compound	symmetry	system	functional	remark	IP [eV]	measured
CdV2O6	C2/m	(010) surface, 5.4 Å film	SCAN	-	7.9	-
MgHg2Te3	I-4m2	(100) surface, 9.2 Å film	HSE06@PBE	-	5.6	-
α-cristobalite-like CO2(0 0 1) surface	P41212, #92	7.0 Å thick	DFT (r2SCAN)	-	9.6	-
In2Al3P4As(11-20) surface	R3m, #160	4.0 Å thick	DFT (PBEsol)	-	5.7	-
MgO(0 0 1) surface	-	10.5 Å thick	DFT (LDA)	-	5.4	MgO (Fm-3m): ionisation energy = 6.7 eV (MIES)
ZnSn3O4	-	two-dimensional crystal	PBE+D3	doubtful	5.1	-
cristobalite-type GeO2(0 0 1) surface	P41212, #92	7.3 Å thick	DFT (PBEsol)	-	8.1	-
HInO2(1 0 0) surface	Pmn21, #31	6.6 Å thick	HSE06@PBE	-	8.1	-
BiSbSe2Te	R3m, #160	two-dimensional crystal, 1 monolayer	DFT (LDA)	-	5.8	-
InGaAs2(0 1 0) surface	Cm, #8	6.2 Å thick	DFT (PBEsol)	-	5.0	-
MgZnO2	C2/m	(010) surface, 6.0 Å film	HSEsol	-	5.8	-
SnSi2(1 1 0) surface	Imma, #74	d_slab = 7.7 Å, hydrogen termination	DFT (PBE)	-	4.9	-